Relaxed structures from a DFT study of interstitial O near the interface of amorphous Al2O3 on amorphous InGaZn4O7

They can include metastable forms and reference structures, such as a clean host or a free molecule. Learned potentials proposed many of the starting structures, and made any amorphous part.

A periodic cell (Al52Ga11In11O156Zn44, charge -2), relaxed in r2SCAN:
274
Lattice="11 0 0 0 11 0 0 0 25.5228" pbc="T T T"
Zn 0.528 1.33 0.127
Zn 3.525 4.389 0.06
O 5.475 3.874 0.151
O 8.541 7.716 0.159
Al 10.662 4.568 0.346
Zn 5.072 8.6 0.382
Ga 6.611 0.451 0.505
Zn 2.176 6.995 0.452
Zn 10.474 7.874 0.5
O 6.984 9.684 0.573
In 7.522 5.746 0.679
O 3.195 8.861 0.786
Zn 8.56 2.272 1.419
O 2.951 5.591 1.441
O 5.957 7.157 1.408
O 10.386 1.529 1.722
O 3.899 1.82 1.651
O 7.696 3.919 2.037
O 6.789 1.339 2.087
O 10.851 4.441 2.115
O 0.903 7.58 2.113
In 7.716 8.362 2.138
In 5.621 3.153 2.276
Zn 4.44 6.476 2.427
O 8.615 6.472 2.466
Zn 1.341 5.636 2.639
Zn 10.702 10.852 2.631
Zn 2.451 8.908 2.668
O 9.558 9.304 2.874
O 1.647 10.669 2.941
Ga 3.034 0.964 3.056
Zn 0.303 2.718 3.117
O 4.782 4.805 3.3
Zn 10.567 7.727 3.572
O 6.979 9.629 3.571
In 8.888 4.759 3.654
O 3.801 7.867 3.663
Zn 6.171 0.549 3.787
O 2.118 2.416 3.78
O 4.295 10.855 3.782
O 5.229 2.422 4.329
O 1.863 5.445 4.512
Zn 5.382 8.795 4.487
Ga 8.658 10.175 4.471
O 10.298 0.258 4.618
O 10.177 3.297 4.604
In 3.366 3.808 4.775
Zn 5.853 5.529 4.775
O 0.935 8.42 4.902
O 9.827 6.432 4.965
O 6.579 7.244 4.959
Zn 0.993 10.385 5.009
O 7.689 0.659 5.079
Zn 2.594 7.263 5.133
O 7.5 4.551 5.21
Zn 4.242 0.275 5.705
Ga 8.195 7.236 5.712
Zn 9.426 1.712 5.808
O 8.974 8.93 5.808
In 0.295 4.743 5.866
In 6.346 3.007 6.114
O 4.666 4.709 6.111
O 5.475 9.803 6.121
O 2.349 0.15 6.157
O 1.957 3.525 6.642
In 10.752 7.918 6.648
O 3.298 7.893 6.814
Zn 6.879 0.11 6.922
O 5.197 1.43 6.959
Zn 1.54 1.63 7.052
O 9.86 4.343 7.246
O 7.957 1.925 7.265
O 0.824 6.261 7.375
Zn 2.481 9.587 7.444
O 10.696 1.423 7.512
O 8.689 7.01 7.539
Zn 5.108 8.743 7.678
O 0.606 9.402 7.699
Zn 8.1 5.083 7.823
Zn 5.067 5.411 7.908
O 6.471 4.077 8.028
Zn 2.546 6.785 8.204
Zn 9.678 2.802 8.466
Ga 2.265 3.826 8.489
O 5.707 7.122 8.494
Zn 4.273 1.03 8.575
O 6.759 9.942 8.554
Zn 10.891 10.872 8.66
O 3.841 10.126 8.765
O 2.641 2.038 8.851
Zn 7 2.423 8.926
Zn 10.556 5.471 8.897
O 3.437 5.117 9.036
In 8.125 8.456 9.009
O 8.877 4.47 9.529
O 0.799 4.013 9.576
O 9.432 10.037 9.723
O 2.564 7.619 9.905
O 5.657 1.42 9.954
O 8.62 2.025 10.123
O 10.609 6.958 10.193
O 1.181 10.937 10.198
Zn 5.823 10.307 10.305
Zn 5.648 7.235 10.405
In 2.887 9.589 10.642
O 7.566 7.471 10.695
Ga 8.595 0.341 10.838
In 2.108 1.71 10.915
Ga 1.204 7.185 11.027
Zn 3.546 5.13 11.129
Ga 8.467 3.692 11.162
O 4.818 8.882 11.24
Zn 10.78 9.822 11.287
Ga 5.378 2.477 11.426
O 6.63 3.843 11.435
O 3.684 3.203 11.504
Zn 0.468 4.41 11.469
Zn 9.143 6.905 11.594
O 7.161 10.618 11.63
O 3.497 0.333 11.763
O 9.664 4.948 11.942
O 5 6.146 11.938
O 1.259 8.767 11.983
O 9.888 0.318 12.146
O 1.811 5.757 12.114
O 0.724 2.619 12.186
O 9.498 8.579 12.649
Zn 6.523 5.314 12.789
O 8.53 2.614 12.938
Zn 4.774 7.861 12.945
Zn 7.823 9.475 13.018
Ga 10.215 1.854 13.067
O 5.594 1.652 13.182
Al 4.079 0.544 13.395
O 8.007 6.2 13.702
Zn 0.113 8.595 13.66
Zn 9.7 5.346 13.854
O 3.075 7.546 13.905
Al 2.076 6.076 14.02
Ga 7.136 2.411 14.113
Zn 1.53 2.762 14.143
Zn 4.311 3.233 14.062
O 6.352 8.313 14.112
O 3.116 1.658 14.258
O 2.776 4.438 14.284
O 0.322 6.721 14.296
O 4.253 10.014 14.322
O 10.71 3.893 14.442
O 6.209 4.057 14.354
O 0.114 1.335 14.524
O 7.27 10.597 14.626
O 1.291 9.688 14.796
Al 2.897 8.952 14.939
Al 7.565 7.31 15.003
Al 5.815 9.766 15.236
Al 0.396 0.021 15.563
O 7.806 1.877 15.785
O 8.995 7.856 15.898
Al 8.163 0.172 15.986
O 9.757 10.431 15.991
Al 5.931 4.766 16.054
O 4.39 5.672 16.052
O 1.915 6.02 16.077
Al 0.287 6.709 16.103
O 4.595 3.216 16.156
Al 10.816 3.817 16.154
Al 3.016 4.401 16.178
O 1.536 3.257 16.317
O 6.839 6.367 16.282
O 5.339 0.164 16.555
O 3.2 8.465 16.593
O 10.155 5.466 16.665
O 6.298 8.881 16.705
O 7.424 4.157 16.983
Al 9.751 8.968 16.98
O 0.959 0.511 17.079
Al 4.851 1.77 17.117
O 0.364 8.222 17.063
O 9.876 2.888 17.249
Al 3.486 6.47 17.408
Al 7.984 2.543 17.517
Al 8.547 5.405 17.542
Al 1.638 1.987 17.558
O 7.745 10.965 17.728
Al 6.406 7.455 17.81
Al 1.952 8.684 17.829
O 3.305 1.528 17.971
O 3.108 4.697 17.978
Al 6.075 10.23 17.971
O 6.183 2.329 18.208
O 4.996 6.583 18.463
O 7.763 6.6 18.609
O 2.407 7.207 18.624
O 9.504 9.415 18.687
O 2.23 10.036 18.88
O 1.098 2.914 18.963
O 8.8 1.878 19.074
Al 10.197 3.071 19.104
O 9.152 4.564 19.1
O 6.009 8.822 19.099
Al 8.939 0.117 19.235
O 5.098 0.127 19.336
Al 3.338 0.345 19.29
Al 2.512 4.168 19.527
Al 5.739 3.071 19.724
O 3.943 3.062 20.129
O 6.436 4.668 20.055
O 1.116 5.298 20.057
Al 5.176 5.908 20.079
Al 10.009 8.481 20.079
Al 8.171 5.611 20.161
O 0.733 8.407 20.182
O 10.679 0.249 20.279
Al 2.012 6.959 20.333
O 9.365 6.959 20.48
Al 1.18 10.141 20.453
O 3.555 5.546 20.638
Al 5.042 8.612 20.567
O 7.767 10.792 20.56
O 2.45 0.407 20.832
Al 6.116 0.313 20.873
O 10.495 3.035 20.947
O 3.316 8.303 20.98
O 5.924 2.042 21.154
O 5.852 7.126 21.191
Al 0.529 4.381 21.416
O 9.511 9.167 21.648
Al 10.727 1.435 21.673
O 5.293 9.955 21.657
Al 4.284 2.588 21.858
O 2.143 3.77 22.02
O 8.339 5.535 22.026
O 1.821 6.632 22.141
Al 9.026 7.278 22.198
Al 8.407 10.463 22.235
O 0.932 10.062 22.402
O 9.222 1.116 22.532
Al 3.263 5.31 22.506
Al 2.333 0.306 22.629
O 3.96 1.122 22.79
O 4.696 4.057 22.802
Al 2.975 8.037 22.758
O 1.049 1.62 22.928
O 6.828 0.29 22.98
O 10.751 4.824 22.954
O 7.624 7.924 23.001
Al 5.97 7.189 23.084
O 4.206 6.789 23.155
Al 8.924 4.568 23.345
O 10.431 7.48 23.279
O 7.524 3.355 23.389
Al 10.606 9.286 23.41
Al 5.059 10.514 23.386
Al 7.874 1.638 23.55
O 3.258 9.8 23.472
Al 0.813 6.347 23.677
Al 1.63 3.27 23.756
O 8.955 9.927 23.905
Al 6.01 4.195 24
O 2.252 5.075 24.077
O 5.736 8.829 24.087
O 6.534 5.849 24.195
O 1.943 7.834 24.244
Al 7.692 8.857 24.567
O 3.014 2.74 24.728
Al 2.107 9.539 25.005
O 5.024 0.37 25.065
O 0.382 3.168 25.072
O 9.053 4.699 25.118
O 0.283 9.492 25.122
O 7.979 1.433 25.266
O 2.143 0.319 25.354
O 0.313 6.14 25.431
Al 3.597 1.33 25.514

A periodic cell (Al52Ga11In11O156Zn44, charge +2), relaxed in HSE06:
274
Lattice="11 0 0 0 11 0 0 0 25.5228" pbc="T T T"
O 2.18 0.314 0.023
Al 3.61 1.356 0.018
Zn 0.539 1.32 0.135
O 5.492 3.895 0.111
O 8.549 7.781 0.19
Al 10.689 4.59 0.321
Zn 2.244 6.976 0.375
Zn 10.518 7.908 0.366
Zn 5.103 8.646 0.402
Ga 6.63 0.524 0.52
In 7.58 5.865 0.612
O 6.997 9.757 0.621
O 3.218 8.833 0.782
Zn 8.632 2.355 1.387
O 3.018 5.599 1.428
O 6.053 7.201 1.467
O 3.971 1.903 1.672
O 10.427 1.564 1.802
O 7.746 4.043 2.026
O 6.839 1.449 2.13
In 5.676 3.24 2.133
O 10.856 4.494 2.109
O 0.911 7.592 2.068
In 7.77 8.49 2.143
Zn 4.492 6.474 2.365
Zn 1.376 5.694 2.567
O 8.77 6.673 2.609
Zn 2.399 8.874 2.616
Zn 10.767 10.91 2.755
Ga 3.089 0.955 3.007
O 9.558 9.411 2.964
O 1.721 10.671 3.047
Zn 0.372 2.803 3.086
O 4.896 4.793 3.331
Zn 10.487 7.694 3.45
In 8.937 4.852 3.603
O 3.857 7.869 3.63
O 7.02 9.635 3.71
O 4.461 10.949 3.708
Zn 6.374 0.587 3.805
O 2.179 2.428 3.764
Zn 5.245 9.048 4.42
O 1.942 5.445 4.459
O 10.232 3.395 4.629
Ga 8.73 10.075 4.626
O 5.207 2.384 4.669
In 3.414 3.841 4.662
O 10.384 0.176 4.774
Zn 5.701 5.849 4.813
O 0.982 8.382 4.774
O 9.934 6.324 5.09
Zn 2.639 7.281 5.065
Zn 1.16 10.352 5.125
O 7.484 5.048 5.161
O 7.789 0.568 5.38
Zn 4.389 0.719 5.588
O 6.381 7.449 5.587
Zn 9.621 1.671 5.774
In 0.352 4.829 5.76
O 8.964 8.7 5.838
Ga 8.155 6.91 5.886
O 2.557 0.338 6.144
O 4.617 4.747 6.102
In 6.352 3.368 6.171
O 5.091 9.94 6.178
In 10.826 7.993 6.492
O 1.789 3.599 6.699
O 3.341 7.775 6.801
O 8.412 2.911 6.862
Zn 6.711 10.872 6.89
Zn 1.557 1.657 7.036
O 9.048 4.148 7.095
Zn 5.405 8.271 7.217
O 5.736 1.593 7.324
Zn 2.944 9.675 7.315
O 0.643 6.239 7.396
O 0.887 9.506 7.363
O 10.716 1.44 7.595
O 8.708 6.937 7.74
Zn 4.727 5.258 7.97
O 6.367 4.193 8.212
Zn 2.414 6.885 8.215
O 6.744 9.665 8.405
Ga 2.07 3.852 8.535
O 9.075 4.339 8.507
O 5.604 6.879 8.544
Zn 4.276 1.161 8.59
Zn 0.121 10.741 8.579
Zn 7.355 5.77 8.788
O 2.602 2.116 8.877
Zn 6.784 2.471 8.927
Zn 10.135 2.66 8.938
Zn 10.412 5.803 8.88
O 3.878 10.297 8.927
O 3.165 5.167 9.118
In 8.3 8.549 9.088
O 0.506 3.986 9.507
O 9.533 10.124 9.607
O 2.343 7.749 9.873
O 8.508 2.114 10.021
O 5.632 1.369 10.069
Zn 5.696 10.237 10.094
O 1.191 10.965 10.21
O 10.467 6.969 10.381
O 7.577 7.055 10.36
Zn 5.532 7.291 10.421
Ga 8.584 0.351 10.723
In 2.86 9.618 10.685
In 2.117 1.687 10.986
Ga 1.12 7.252 11.111
Zn 3.477 5.1 11.258
O 4.772 8.857 11.268
O 7.237 10.339 11.301
O 6.523 3.8 11.403
Zn 10.805 9.994 11.394
Ga 5.277 2.396 11.522
O 3.624 3.175 11.498
Ga 8.278 3.371 11.454
Zn 0.392 4.395 11.461
O 9.471 4.714 11.682
Zn 8.942 7.015 11.752
O 3.422 0.31 11.879
O 4.958 6.147 11.946
O 9.87 0.557 11.978
O 1.196 8.827 12.042
O 1.709 5.743 12.069
O 0.735 2.649 12.204
O 9.41 8.737 12.614
Zn 6.42 5.267 12.825
O 8.371 2.409 13.036
Zn 4.722 7.856 13.009
Zn 7.72 9.619 13.036
O 5.548 1.572 13.226
Ga 10.201 1.945 13.18
Al 4.037 0.476 13.497
O 8.018 6.241 13.537
Zn 9.655 5.246 13.723
Zn 0.014 8.588 13.688
O 2.985 7.501 13.875
Al 1.967 6.044 14.027
O 0.148 6.642 14.136
O 6.382 8.338 14.092
Zn 1.565 2.637 14.183
Zn 4.273 3.211 14.218
O 2.703 4.398 14.234
Ga 7.003 2.315 14.264
O 0.201 1.153 14.415
O 3.157 1.607 14.402
O 10.439 3.663 14.365
O 6.178 4.034 14.364
O 4.215 9.922 14.377
O 7.2 10.678 14.623
O 1.228 9.574 14.883
Al 7.589 7.293 14.959
Al 2.841 8.851 14.987
Al 5.798 9.755 15.278
Al 0.352 10.95 15.605
O 9.108 7.768 15.806
O 7.764 1.856 15.866
O 1.694 5.98 15.906
Al 8.106 0.148 16.048
O 4.29 5.678 16.011
Al 0.061 6.724 15.989
O 9.686 10.377 15.983
Al 10.709 3.754 16.096
Al 2.854 4.493 16.147
Al 5.858 4.763 16.098
O 1.443 3.245 16.245
O 4.627 3.228 16.213
O 6.777 6.368 16.184
O 10.044 5.385 16.533
O 5.329 0.136 16.58
O 3.173 8.341 16.622
O 6.431 8.891 16.699
O 7.359 4.152 17.022
Al 9.715 8.924 17
O 0.865 0.545 17.088
O 0.31 8.148 17.082
Al 4.841 1.76 17.163
O 9.815 2.88 17.263
Al 1.604 1.996 17.536
Al 3.547 6.49 17.453
Al 7.935 2.533 17.587
Al 8.558 5.315 17.568
Al 6.433 7.433 17.788
O 7.723 10.983 17.781
O 3.268 1.514 17.948
O 3.005 4.744 17.915
Al 1.893 8.601 17.86
Al 6.076 10.221 18.005
O 6.162 2.314 18.262
O 5.063 6.489 18.431
O 7.807 6.591 18.539
O 2.443 7.175 18.66
O 9.469 9.411 18.686
O 2.195 10.012 18.83
O 1.083 2.944 18.923
O 8.788 1.886 19.118
Al 10.196 3.058 19.117
O 9.175 4.566 19.123
O 5.935 8.78 19.063
Al 3.309 0.31 19.246
O 5.069 0.104 19.334
Al 8.932 0.124 19.269
Al 2.49 4.184 19.478
Al 5.732 3.106 19.756
O 3.932 3.131 20.095
O 6.464 4.694 20.084
O 1.138 5.285 20.091
Al 5.2 5.93 20.105
O 0.723 8.393 20.143
Al 9.998 8.501 20.085
Al 8.183 5.624 20.166
O 10.661 0.231 20.274
Al 2.03 6.949 20.357
Al 1.174 10.128 20.424
O 9.301 7.008 20.483
O 3.572 5.593 20.647
Al 5.027 8.648 20.582
O 7.736 10.795 20.578
O 2.435 0.41 20.783
Al 6.085 0.347 20.868
O 10.536 3.009 20.952
O 3.302 8.345 20.992
O 5.864 2.062 21.169
O 5.853 7.168 21.201
Al 0.577 4.336 21.427
Al 10.732 1.408 21.676
O 9.523 9.189 21.669
O 5.294 9.985 21.677
Al 4.199 2.643 21.848
O 2.201 3.734 22.045
O 8.376 5.549 22.042
O 1.835 6.643 22.151
Al 9.016 7.297 22.21
Al 8.391 10.48 22.245
O 0.954 10.057 22.356
O 9.224 1.121 22.536
Al 3.286 5.346 22.507
Al 2.342 0.309 22.575
O 3.936 1.152 22.783
O 4.705 4.093 22.804
Al 2.971 8.076 22.759
O 1.051 1.598 22.946
O 6.83 0.32 23.02
O 10.8 4.796 22.965
O 7.626 7.95 23.023
Al 5.969 7.236 23.091
O 4.209 6.839 23.173
Al 8.972 4.569 23.334
O 10.429 7.49 23.293
O 7.562 3.381 23.397
Al 10.612 9.313 23.363
Al 5.063 10.576 23.396
O 3.256 9.851 23.502
Al 7.89 1.658 23.555
Al 0.823 6.357 23.653
Al 1.624 3.261 23.762
O 8.961 9.953 23.913
Al 6.046 4.229 23.96
O 2.27 5.091 24.076
O 5.762 8.879 24.122
O 6.529 5.89 24.212
O 1.935 7.871 24.231
Al 7.686 8.912 24.565
O 2.987 2.736 24.756
Al 2.127 9.573 25.014
O 5.046 0.425 25.093
O 0.374 3.16 25.09
O 9.076 4.751 25.117
O 0.301 9.557 25.076
O 7.993 1.496 25.289
O 0.349 6.152 25.419
Zn 3.546 4.407 25.511

A periodic cell (Al52Ga11In11O156Zn44, charge +1, net moment 1 μB), relaxed in HSE06:
274
Lattice="11 0 0 0 11 0 0 0 25.5228" pbc="T T T"
Al 3.619 1.34 0.019
Zn 3.559 4.386 0.029
Zn 0.544 1.32 0.109
O 5.501 3.879 0.154
O 8.554 7.769 0.175
Al 10.683 4.592 0.302
Zn 2.246 6.947 0.323
Zn 10.516 7.912 0.407
Zn 5.097 8.643 0.366
Ga 6.643 0.504 0.496
In 7.58 5.847 0.642
O 6.995 9.734 0.581
O 3.207 8.819 0.76
Zn 8.63 2.303 1.387
O 2.983 5.606 1.424
O 6.026 7.212 1.441
O 3.98 1.842 1.678
O 10.444 1.533 1.778
O 7.766 3.998 2.025
O 6.887 1.372 2.104
O 10.856 4.482 2.086
O 0.862 7.603 2.087
In 7.749 8.475 2.12
In 5.718 3.197 2.228
Zn 4.455 6.52 2.345
Zn 1.339 5.713 2.559
O 8.701 6.625 2.572
Zn 2.38 8.86 2.587
Zn 10.748 10.867 2.721
O 9.537 9.368 2.936
Ga 3.091 0.941 3.029
O 1.716 10.654 3.035
Zn 0.369 2.788 3.058
O 4.845 4.863 3.289
Zn 10.46 7.672 3.51
In 8.939 4.816 3.6
O 3.809 7.892 3.632
O 6.985 9.632 3.675
O 2.184 2.421 3.76
Zn 6.346 0.638 3.851
O 4.424 10.995 3.851
O 5.495 2.506 4.323
Zn 5.282 8.965 4.44
O 1.904 5.446 4.45
O 10.244 3.338 4.597
In 3.385 3.883 4.576
Ga 8.681 10.019 4.607
O 10.361 0.094 4.733
Zn 5.704 5.787 4.78
O 0.927 8.341 4.851
O 9.937 6.263 5.047
Zn 2.608 7.281 5.082
Zn 1.129 10.286 5.09
O 7.498 5.043 5.163
O 7.784 0.491 5.428
O 6.339 7.387 5.573
Zn 4.277 0.485 5.734
Zn 9.67 1.546 5.774
In 0.328 4.78 5.767
O 8.934 8.611 5.768
Ga 8.117 6.837 5.88
In 6.291 3.269 6.094
O 4.583 4.666 6.056
O 2.42 0.211 6.218
O 5.114 9.769 6.207
In 10.752 7.92 6.573
O 8.427 2.874 6.651
O 1.764 3.552 6.692
O 3.266 7.712 6.851
Zn 6.67 10.796 6.907
O 5.438 1.485 7.03
O 9.102 3.936 7.016
Zn 1.513 1.623 7.079
Zn 5.342 8.151 7.24
O 0.551 6.144 7.443
O 0.759 9.408 7.528
Zn 2.769 9.568 7.46
O 10.65 1.456 7.611
O 8.715 6.902 7.726
Zn 4.711 5.18 7.936
O 6.342 4.078 8.071
Zn 2.308 6.801 8.244
Ga 2.018 3.838 8.524
O 5.64 6.764 8.546
O 6.768 9.652 8.456
Zn 4.25 1.164 8.567
Zn 0.039 10.778 8.64
Zn 9.977 2.844 8.82
Zn 7.378 5.682 8.821
O 2.566 2.108 8.887
O 3.848 10.293 8.926
Zn 10.254 5.733 8.979
Zn 6.847 2.635 9.127
O 3.159 5.124 9.098
In 8.335 8.516 9.128
O 8.797 4.466 9.447
O 0.466 4.008 9.492
O 9.501 10.123 9.695
O 2.376 7.733 9.875
O 5.617 1.42 9.987
O 8.526 2.046 10.006
Zn 5.702 10.228 10.099
O 1.173 10.973 10.245
O 10.462 7.116 10.304
O 7.557 7.111 10.426
Zn 5.548 7.282 10.414
In 2.852 9.62 10.702
Ga 8.554 0.375 10.792
In 2.126 1.694 10.99
Ga 1.103 7.278 11.086
Ga 8.425 3.691 11.197
Zn 3.475 5.118 11.246
O 6.572 3.837 11.309
O 4.763 8.844 11.251
Zn 10.781 9.99 11.422
O 7.164 10.421 11.38
Ga 5.324 2.43 11.488
O 3.654 3.192 11.508
Zn 0.428 4.429 11.475
O 3.472 0.328 11.842
Zn 8.989 6.976 11.762
O 9.611 4.941 11.903
O 4.962 6.141 11.948
O 9.8 0.489 12.11
O 1.728 5.79 12.072
O 1.204 8.835 12.052
O 0.72 2.661 12.174
O 9.414 8.691 12.657
Zn 6.459 5.287 12.793
O 8.43 2.626 12.887
Zn 4.735 7.855 12.996
Zn 7.737 9.602 13.035
Ga 10.178 1.99 13.147
O 5.601 1.616 13.187
Al 4.081 0.518 13.459
O 7.988 6.246 13.616
Zn 0.026 8.59 13.711
Zn 9.661 5.304 13.854
O 3.014 7.536 13.897
Ga 7.101 2.409 14.147
Zn 4.29 3.245 14.149
Al 2.012 6.077 14.06
O 6.348 8.346 14.106
Zn 1.551 2.681 14.178
O 2.712 4.426 14.248
O 0.22 6.674 14.239
O 3.164 1.653 14.323
O 6.177 4.061 14.341
O 0.183 1.221 14.417
O 10.501 3.71 14.409
O 4.222 9.978 14.363
O 7.211 10.661 14.618
O 1.243 9.625 14.864
Al 7.558 7.324 14.985
Al 2.856 8.912 14.974
Al 5.795 9.775 15.268
Al 0.363 10.996 15.579
O 7.805 1.893 15.781
O 9.044 7.816 15.847
Al 8.127 0.183 15.999
O 4.327 5.685 16.017
O 1.807 6.011 15.995
O 9.708 10.413 15.969
Al 10.746 3.769 16.126
Al 5.884 4.78 16.073
Al 0.175 6.716 16.068
O 4.594 3.244 16.182
Al 2.938 4.448 16.167
O 6.787 6.382 16.227
O 1.479 3.259 16.272
O 5.33 0.165 16.567
O 10.093 5.416 16.582
O 3.179 8.401 16.614
O 6.385 8.908 16.703
O 7.39 4.161 16.982
Al 9.72 8.958 16.981
O 0.891 0.552 17.075
Al 4.837 1.78 17.136
O 0.322 8.188 17.082
O 9.837 2.878 17.264
Al 3.507 6.496 17.42
Al 1.611 2.004 17.549
Al 7.954 2.539 17.544
Al 8.549 5.359 17.554
O 7.734 0.024 17.739
Al 6.414 7.458 17.797
O 3.056 4.731 17.942
Al 1.911 8.645 17.851
O 3.278 1.533 17.951
Al 6.083 10.248 17.987
O 6.165 2.343 18.22
O 5.019 6.556 18.44
O 7.778 6.599 18.561
O 2.411 7.189 18.636
O 9.472 9.434 18.674
O 2.209 10.037 18.843
O 1.085 2.946 18.939
O 8.78 1.905 19.107
Al 10.189 3.075 19.117
O 9.164 4.58 19.107
O 5.972 8.819 19.075
Al 8.937 0.144 19.248
O 5.085 0.135 19.326
Al 3.324 0.337 19.256
Al 2.503 4.188 19.498
Al 5.735 3.103 19.732
O 3.939 3.111 20.111
O 6.446 4.697 20.059
O 1.131 5.295 20.077
Al 5.184 5.934 20.084
O 0.724 8.414 20.146
Al 9.997 8.512 20.068
Al 8.172 5.633 20.153
O 10.668 0.253 20.266
Al 2.02 6.957 20.339
Al 1.174 10.147 20.424
O 9.319 7.007 20.466
O 3.565 5.578 20.642
Al 5.037 8.644 20.569
O 7.75 10.806 20.559
O 2.441 0.422 20.791
Al 6.101 0.346 20.863
O 10.524 3.028 20.953
O 3.31 8.333 20.974
O 5.897 2.069 21.153
O 5.85 7.16 21.191
Al 0.563 4.361 21.424
Al 10.74 1.425 21.671
O 9.517 9.193 21.65
O 5.292 9.987 21.657
Al 4.252 2.631 21.849
O 2.178 3.761 22.045
O 8.36 5.556 22.021
O 1.832 6.64 22.138
Al 9.019 7.302 22.189
Al 8.401 10.489 22.227
O 0.945 10.075 22.358
O 9.23 1.129 22.526
Al 3.279 5.337 22.507
Al 2.346 0.317 22.579
Al 2.975 8.069 22.74
O 3.951 1.151 22.779
O 4.705 4.081 22.821
O 1.06 1.61 22.942
O 6.832 0.324 22.988
O 10.777 4.827 22.955
O 7.628 7.934 23.012
Al 5.97 7.219 23.08
O 4.207 6.828 23.163
Al 8.949 4.588 23.327
O 10.427 7.499 23.271
O 7.549 3.386 23.395
Al 10.61 9.313 23.362
Al 5.066 10.565 23.379
Al 7.888 1.665 23.535
O 3.257 9.844 23.479
Al 0.807 6.362 23.637
Al 1.641 3.268 23.763
O 8.958 9.95 23.895
Al 6.037 4.22 23.996
O 2.274 5.095 24.087
O 5.757 8.87 24.088
O 6.523 5.883 24.221
O 1.928 7.875 24.205
Al 7.694 8.894 24.549
O 2.994 2.731 24.769
Al 2.12 9.565 24.992
O 5.051 0.407 25.074
O 0.374 3.165 25.072
O 9.069 4.756 25.106
O 0.295 9.549 25.076
O 8.005 1.479 25.259
O 0.342 6.16 25.408
O 2.18 0.308 25.5
